Computed values

compound, space group, case, theory, volume dependence of the average ¹⁷O NMR shielding [ppm per %], max. shielding tensor span Ω(¹⁷O) [ppm]
ZnZrNb2O8, "C2/c, #15", element: O, r²SCAN-L, -2.45, 623